Calculated properties

According to DFT-r2SCAN, Ti2Rh2MgZn [C2/m] has a mean distance from the Mg site to its 12 nearest neighbours of 2.814 Å.